compound  case  theory  remark  result
hydrogen interstitial (H_i) in amorphous In-Hf oxide with In:Hf = 5:1  155-atom cell, configuration 4, Fermi energy at the conduction band edge, ½H2 reference  DD-PBE0  a learned potential made the glass; not checked against measurements  lowest defect formation energy over all sites, charge state +1 -0.89 eV; E_form at the most stable site (q = -1, hydride only for q = -1) 0.47 eV
hydrogen interstitial (H_i) in amorphous Sn-Zn oxide with Sn:Zn = 1:1  155-atom cell, configuration 6, Fermi energy at the conduction band edge, ½H2 reference  DFT-HSE06  a learned potential made the glass; not checked against measurements; includes a lasting rearrangement of the glass  formation energy of a hydroxyl with two nearby trapped electrons at the most stable site in charge state -1 0.75 eV
interstitial hydrogen in amorphous indium–gallium–tin–zinc oxide, In:Ga:Sn:Zn = 2:1:1:2  145-atom cell, configuration 6, Fermi energy at the conduction band edge, ½H2 reference  DD-PBE0  a learned potential made the glass; not checked against measurements; includes a lasting rearrangement of the glass  formation energy of a hydroxyl with two nearby trapped electrons at the most stable site in charge state -1 -0.01 eV
hydrogen interstitial (H_i) in amorphous Sn-Zn oxide with Sn:Zn = 1:2  154-atom cell, configuration 4, Fermi energy at the conduction band edge, ½H2 reference  DD-PBE0  a learned potential made the glass; not checked against measurements  lowest defect formation energy over all sites, charge state +1 -0.73 eV; E_form at the most stable site (q = -1, hydride only for q = -1) 0.43 eV
amorphous indium gallium zinc oxide (In:Ga:Zn = 5:1:6 in atomic ratio) with interstitial hydrogen  162-atom cell, configuration 6, Fermi energy at the conduction band edge, ½H2 reference  DD-PBE0  a learned potential made the glass; not checked against measurements  lowest defect formation energy over all sites, charge state +1 -0.72 eV
amorphous indium gallium magnesium oxide (In:Ga:Mg = 1:1:1 in atomic ratio) with interstitial hydrogen  154-atom cell, configuration 6, Fermi energy at the conduction band edge, ½H2 reference  DD-PBE0  a learned potential made the glass; not checked against measurements  lowest defect formation energy over all sites, charge state +1 -0.17 eV; E_form at the most stable site (q = -1, hydride only for q = -1) -0.26 eV
hydrogen interstitial (H_i) in amorphous In-W oxide with In:W = 14:1  156-atom cell, configuration 5, Fermi energy at the conduction band edge, ½H2 reference  DD-PBE0  a learned potential made the glass; not checked against measurements  lowest defect formation energy over all sites, charge state +1 -1.28 eV; E_form at the most stable site (q = -1, hydride only for q = -1) 0.73 eV; formation energy of a hydroxyl with two nearby trapped electrons at the most stable site in charge state -1 -0.10 eV
interstitial H in amorphous In-Zn oxide (In:Zn = 1:2)  156-atom sample no. 5, Fermi level at the conduction band minimum, against ½H2  HSE06 (relaxed in HSE06)  a learned potential made the glass; not checked against measurements; includes a lasting rearrangement of the glass  formation energy of a hydroxyl with two nearby trapped electrons at the most stable site in charge state -1 0.20 eV
amorphous indium gallium zinc oxide (In:Ga:Zn = 2:2:1 in atomic ratio) with interstitial hydrogen  168-atom cell, configuration 1, Fermi energy at the conduction band edge, ½H2 reference  DFT-HSE06  a learned potential made the glass; not checked against measurements  lowest defect formation energy over all sites, charge state +1 -1.09 eV; formation energy of a hydroxyl with two nearby trapped electrons at the most stable site in charge state -1 0.48 eV
interstitial H in amorphous In-Ge oxide (In:Ge = 5:1)  155-atom sample no. 6, Fermi level at the conduction band minimum, against ½H2  DD-PBE0  a learned potential made the glass; not checked against measurements; includes a lasting rearrangement of the glass  formation energy of a hydroxyl with two nearby trapped electrons at the most stable site in charge state -1 0.40 eV
an O vacancy in amorphous InGaZnO4 of low density (4.75 g/cm³)  168-atom sample no. 7, Fermi level at the conduction band minimum, against ½O2  DFT-HSE06  a learned potential made the glass; not checked against measurements  lowest defect formation energy over all sites, charge state 0 2.22 eV
amorphous indium aluminum zinc oxide (In:Al:Zn = 3:1:2 in atomic ratio) with interstitial hydrogen  154-atom cell, configuration 6, Fermi energy at the conduction band edge, ½H2 reference  DD-PBE0  a learned potential made the glass; not checked against measurements  lowest defect formation energy over all sites, charge state +1 -0.58 eV; E_form at the most stable site (q = -1, hydride only for q = -1) 0.30 eV
interstitial H in amorphous In-Si oxide (In:Si = 5:1)  mean over samples, Fermi level at the conduction band minimum, against ½H2  HISS  a learned potential made the glass; not checked against measurements  lowest defect formation energy over all sites, charge state +1 -1.06 eV; E_form at the most stable site (q = -1, hydride only for q = -1) 0.27 eV
interstitial H in amorphous In-Ga-Sn oxide (In:Ga:Sn = 4:1:1)  155-atom sample no. 6, Fermi level at the conduction band minimum, against ½H2  HSE06 (relaxed in HSE06)  a learned potential made the glass; not checked against measurements  lowest defect formation energy over all sites, charge state +1 -1.65 eV; E_form at the most stable site (q = -1, hydride only for q = -1) 1.11 eV
amorphous indium tin zinc oxide (In:Sn:Zn = 1:1:1 in atomic ratio) with interstitial hydrogen  mean over samples, EF = Ec, versus ½H2  DFT-HSE06  a learned potential made the glass; not checked against measurements  lowest defect formation energy over all sites, charge state +1 -1.50 eV; E_form at the most stable site (q = -1, hydride only for q = -1) 1.01 eV
hydrogen interstitial (H_i) in amorphous In-Sn oxide with In:Sn = 9:1  153-atom cell, configuration 4, Fermi energy at the conduction band edge, ½H2 reference  HISS  a learned potential made the glass; not checked against measurements  lowest defect formation energy over all sites, charge state +1 -1.09 eV; E_form at the most stable site (q = -1, hydride only for q = -1) 0.92 eV
hydrogen interstitial (H_i) in amorphous Ga-Zn oxide with Ga:Zn = 1:2  156-atom cell, configuration 2, Fermi energy at the conduction band edge, ½H2 reference  HISS  a learned potential made the glass; not checked against measurements; includes a lasting rearrangement of the glass  formation energy of a hydroxyl with two nearby trapped electrons at the most stable site in charge state -1 -0.02 eV
amorphous indium gallium zinc oxide (In:Ga:Zn = 1:2:1 in atomic ratio) with interstitial hydrogen  171-atom cell, configuration 3, Fermi energy at the conduction band edge, ½H2 reference  HISS  a learned potential made the glass; not checked against measurements  formation energy of a hydroxyl with two nearby trapped electrons at the most stable site in charge state -1 0.17 eV
hydrogen interstitial (H_i) in amorphous In-Mg oxide with In:Mg = 5:1  145-atom cell, configuration 6, Fermi energy at the conduction band edge, ½H2 reference  HISS  a learned potential made the glass; not checked against measurements; includes a lasting rearrangement of the glass  formation energy of a hydroxyl with two nearby trapped electrons at the most stable site in charge state -1 0.17 eV
an O vacancy in amorphous In-Ga oxide (In:Ga = 2:1)  180-atom sample no. 7, Fermi level at the conduction band minimum, against ½O2  HSE06 (relaxed in HSE06)  a learned potential made the glass; not checked against measurements; corrected for the glass's own relaxation  lowest defect formation energy over all sites, charge state +2 1.40 eV